InAlAsSb in P4/mmm, no. 123, in the unit cell of InGaAsSb by HSE06 → computed band gap 0.00 eV